According to r2SCAN, Ca7La16BeSn8O48 [P1] has a heat of formation of -3.06 eV per atom.
According to r2SCAN, Be2HfN2 (0001) [R-3m] has a surface energy γ of 0.07 J m-2.
At the HSE06 level, Bi(TeO3)I [Pmn21] shows a calculated minimum direct band gap of 3.57 eV, a calculated band-gap energy (incl. SOC) of 2.54 eV, a crystallographic density D_x of 5.23 g cm⁻³ and a formation energy ΔE_cp relative to the most competing phases of 38 meV/atom.
At the r2SCAN level, Ba6ZnSnO2 [Pmma] shows a calculated electronic band gap of 0.00 eV.
According to HSE06, α-CaAlF5 [C2/c] has a calculated minimum direct band gap of 9.64 eV.
According to HSE06, ordered Mg0.9375Cd0.0625O [P4/mmm] has a magnetic moment per atom of 0.00 Bohr magnetons per atom.
At the HSE06, as a correction to r2SCAN+rVV10 level, FrRbS (100) [Pnma] shows a HSE06 ionization potential of 2.95 eV and a HSE06 electron affinity of the most stable surface of 0.13 eV.
According to r2SCANh, BeSe [P2/m] has a V/N of 16.4 Å³/atom.
According to an optimally tuned hybrid (PBE-based), HgZn2Te3 [Cc] has an optimally tuned short-range exact-exchange fraction of 29.9 % and a spatial spread of the Wannier orbital on which the hybrid functional is tuned of 4.04 Å².
At the band alignment (HSE06, as a correction to r2SCAN) level, the (100) surface of ScAlO3 [Pnma] shows an electron barrier height Φ_e from cubic SiC calculated with HSE06 of 2.66 eV, a HSE06 valence band offset (hole barrier) from cubic SiC of 1.78 eV and a HSE06 barrier height min(Φ_e, Φ_h) from SiC (cubic) for the most stable surface orientation of 1.78 eV.
According to r2SCAN, ZnGe2Se3 [Pmmn] has a V/N of 24.8 Å³/atom.
According to HSE06, Ca5Bi2Se2 [C2/m] has a calculated electronic band gap of 0.41 eV.
According to HSE06, Ba8Fe3GaS16 [Pm] has a calculated electronic band gap of 0.00 eV.
At the r2SCAN level, Mg3Hg2Be5F20 [I41/a] shows a magnetic moment per atom of 0.00 Bohr magnetons per atom.
According to r2SCAN+rVV10, Zn2SnGeN4 [Pmn2_1] has a magnetic moment per atom of 0.00 Bohr magnetons per atom.
According to r2SCAN, NiSc6S6 [R-3] (remark: the magnetic order is undecided) has a maximum on-site magnetic moment of 0.15 μ_B, a magnetization of 0.09 T and an absolute value of the spin polarization at E_F of 84 %.
According to PBEsol, CeHf6N9 [R-3] has a V/N of 13.8 Å³/atom.
According to PBEsol, Ag9Au17Bi [Imm2] has a crystallographic density D_x of 16.13 g cm⁻³, a formation energy ΔE_cp relative to the most competing phases of 28 meV/atom and an electronic DOS g(E_F) of 0.25 per eV per atom.
At the r2SCAN level, Mg3Si4H4Br6 [P-3m1] shows a crystallographic density D_x of 2.82 g cm⁻³, a formation energy ΔE_cp relative to the most competing phases of 18 meV/atom and an atomization energy per atom of 3.31 eV per atom.
At the LDA level, Au5Zn [C2/m] shows a crystallographic density D_x of 18.16 g cm⁻³ and an electronic DOS g(E_F) of 0.28 per eV per atom.
According to HSE06, Na4Ag4GaAl7O16 [P3m1] has a V/N of 10.3 Å³/atom.
According to r2SCAN, Nb31VGe15B [P1] has a heat of formation of -0.50 eV per atom.
According to r2SCAN, SiC [Pnma] has a B_0 of 220 GPa. Measurements on SiC (β (3C), F-43m) find a bulk modulus of 225 GPa (298 K, from elastic constants).
According to r2SCAN+rVV10, LaHgBi2 [P4/mmm] has a heat of formation of -0.65 eV per atom.
According to r2SCAN, Ni6IrZn3Ga2 [P1] has a B_0 of 190 GPa.
At the DD-RSH-CAM with spin-orbit coupling level, InGaAl2Sb4 [I-42m] shows a calculated excess of the smallest direct bandgap over the fundamental bandgap at the DD-RSH-CAM level of 0.24 eV.
According to r2SCAN, Ta3Co2Si [Fd-3m] has a root-mean-square Fermi speed ⟨v_F²⟩^(1/2) of 1.53 10⁵ m/s, an a-axis plasma frequency of 1.77 eV, a b-axis plasma frequency of 1.77 eV and an ω_p,c of 1.77 eV.
According to r2SCAN+U+rVV10, the (110) surface of CaCu3O4 [Pm-3n] has a surface energy γ of 1.65 J m-2.
According to r2SCAN, Zr3CoSi3 [Cmcm] has a calculated electronic band gap of 0.00 eV.
According to r2SCAN, Cd2SnSF4 [R-3m] has a V/N of 16.1 Å³/atom.
At the r2SCAN level, MgZrF6 [R-3] shows a shear modulus G of 23 GPa and a Young modulus of 39 GPa.
At the r2SCAN+rVV10 level, AlPH4Cl4 [Pnma] shows a heat of formation of -0.97 eV per atom.